Computed values

Calculations on rock-salt HfC in Fm-3m with PBE yield a VRH Poisson's ratio of 0.196, a v_L (polycrystal) of 6.234 km/s, a polycrystalline shear wave velocity of 3.835 km/s and a θ_D^el of 540.9 K. Experiment gives it a Poisson's ratio of 0.17 (298 K, approximate value) and a Debye temperature of 549 K (calorimetric, per gram-atom of alloy, low-temperature heat capacity). Calculations on Co₄GeSi₃ in P2₁, #4 (at 5 gigapascals) with r2SCAN yield a volume per atom of 10.7 Å^3/atom. Calculations on InAlSb₂ in P3m1, #156 (+1% equibiaxial strain in (0001), other strain components zero) with PBEsol yield an average nearest-neighbour interatomic distance of 2.726 Å, a minimum first-shell coordination distance d_min of Sb of 2.686 Å and a longest Sb bond length in the first coordination shell of 2.836 Å. Calculations on CdZnO₂ in Pmn2₁, #31 (Pm ordered phase, 50% dissimilar pairs) with PBEsol yield a theoretical density of 6.315 g/cm³ and an average nearest-neighbour interatomic distance of 2.021 Å. With GFN1-xTB (tight binding), we obtain for W₃MoS₈ in P6̄m2, #187 (ε_biax = -0.75% in the (0001) plane) an energy difference ΔE with respect to the unstrained lattice of 1.371 meV atom⁻¹ and an average in-plane normal stress (+ tensile, − compressive) of -1.745 GPa. Calculations on PrAlGe in I41md with LDA yield an enthalpy of formation of -0.57 eV atom⁻¹. With HSEsol, we obtain for Mn2PBr in Cm (+1% uniaxial strain along [100]) a magnetization M of 0.00 Bohr magnetons per atom. With PBEsol, we obtain for Ge₇Si₃ in R3m, #160 a cell parameter a of 3.956 Å, a unit cell dimension c of 48.40 Å, a theoretical density of 4.502 g/cm³, an average nearest-neighbour interatomic distance of 2.410 Å, a minimum first-shell coordination distance d_min of Ge of 2.395 Å and a longest Ge bond length in the first coordination shell of 2.457 Å.